First-principles data

- RaBaAlNbO6 in F-43m: r2SCAN ρ_calc 7.41 g/cm^3, energy relative to the most stable decomposition products 53 meV per atom, atomisation energy per atom 6.21 eV per atom
- Ca2HgSn in Fm-3m: r²SCAN+rVV10 volume per atom 27.3 Å3/atom
- Ca4WO7 in P21: HSE06 calculated E_gap 4.49 eV
- HgCd3In8Se16 in P-42m, neutral vacant In site: r²SCAN+rVV10 change in net magnetic moment per vacancy 1 μ_B
- Tl2In2SeS3 in Fmm2: the study of doping limits (r²SCAN+rVV10, against HSE06's band edges) E_pin(p-type) − E_VBM -0.54 eV, n-type dopability limit below the conduction-band minimum (CBM) -0.10 eV
- Ca4Fe14O25 in R32, (10-14) surface: r²SCAN+U surface energy γ 1.29 J m-2
- Zr6Al2N in Fm-3m, (211) surface: r2SCAN surface energy γ 1.84 J m-2
- Zn3TeS2 in Cc: HSE06 magnetic moment 0.00 μB per atom